crystal & system & method & remark & energy of the proposed path's top above the adsorbed reactant [eV] & energy of the proposed path's top relative to the gas-phase reactant [eV] \\
\hline
reaction Cu(P(CH3)3)(acac)* → Cu(P(CH3)3)* + acac* on Al/Cu-terminated θ-CuAl2(101) & acac: acetylacetonate & RPBE//rev-vdW-DF2 & no saddle, as the path falls straight to the products & 0.19 & -0.71 \\